With r2SCAN, we obtain for Fe5 Ge2 (P6₃cm) an atomic volume of 12.7 Å3/atom. With r2SCAN, we obtain for Mg1 Mn1 Zn6 (Pmm2) a single-crystal elastic constant C44 of 23.0 GPa, a single-crystal elastic constant C55 of 52.3 GPa and a single-crystal elastic constant C66 of 54.8 GPa. With r2SCAN+rVV10, we obtain for As1 Bi1 Na2 Te4 (P2/m) an effective mass of electrons of 0.16 m0. Calculations on Ge1 Nb8 (Fmmm) with r2SCAN yield a bulk elastic modulus of 176 GPa. With r2SCAN, we obtain for Hf1 N2 Zn1 (P3m1) a spin-orbit-corrected cohesive energy E_coh of 5.44 eV per atom. Calculations on F1 Ga1 La1 (R3̄m) with r2SCAN yield a per-atom electron population of the occupied Ga(4p) states of 2.2, a band center ε_4p − E_VBM of occupied Ga states of -1.97 eV, a per-atom electron population of the occupied F(2p) states of 5.5 and a band center ε_2p − E_VBM of occupied F states of -7.20 eV. With r2SCAN, we obtain for Sc4GeSiC2 (P-6m2) a resistivity–mean free path product along the worst axis of 539 ×10⁻¹⁶ Ω m². Calculations on Al3 Ge1 Pd4 (R3) with r2SCAN yield a Ge quadrupolar coupling magnitude of 25.7 MHz and a highest zero-field quadrupole resonance frequency of the Ge nuclei of 4.29 MHz. With r2SCAN+U, we obtain for AlVSbO6 (P42nm) a Bader volume averaged over Al sites of 3.2 Å^3, a Bader volume averaged over V sites of 6.8 Å^3, a Bader volume averaged over Sb sites of 8.8 Å^3 and a Bader volume averaged over O sites of 11.9 Å^3. Calculations on Zr3NiIr2InGa2 (Amm2) with r2SCAN yield an electric field gradient V_zz at Ni of 3.43 ×10²¹ V/m², an asymmetry parameter of the electric field gradient at Ni of 0.10, a Ni quadrupolar coupling magnitude of 13.4 MHz, a highest zero-field quadrupole resonance frequency of the Ni nuclei of 6.74 MHz, an electric field gradient V_zz at In of 7.76 ×10²¹ V/m² and an asymmetry parameter of the electric field gradient at In of 0.72. Calculations on CrCmPoO₆ (P3̄1c) with r2SCAN yield an atomic volume of 13.5 Å3/atom. With r2SCAN, we obtain for As3 Ge1 Y4 (Pm3̄m) an enthalpy of formation of -1.55 eV per atom.